DFT results

GeSb2S4, 2D form, under an in-plane biaxial strain of +0.5% | vdW-DF-cx (remark: doubtful) | ionisation energy 6.0 eV
Pd2CoTi3Ge3 (space group Amm2, orthorhombic), -1% uniaxial deformation along [001] | PET-MAD-S 1.6 (machine-learned potential) | E_strained − E_unstrained 0.777 meV per atom | applied uniaxial stress (σ > 0 for tension) -1.731 GPa